Task: estimate the RPBE result for P impurity at the Σ7 (21-30)[0001] symmetric tilt grain boundary in hexagonal close-packed Ru (1 solute atom per 0.61 nm²) (remark: the same calculation in r2SCAN missed its lab check).
Answer: segregation energy from a substitutional site in bulk Ru (negative if bound) (most stable site) -2.04 eV